| formula | system | functional | remark | ε(+1/0) − E_VBM (monolayer MoS2) [eV] |
|---|---|---|---|---|
| near-interface hydrogen interstitial in a-SiO2/ML-MoS2 | 0.4 Å into the monolayer MoS2 from interface 1, bonded to 1 O at charge +1, bonded to 1 S at charge -1 | r2SCAN+rVV10 | one site in one model; its depth differs with its charge; the same calculation in HSE06 missed its lab check | 1.26 |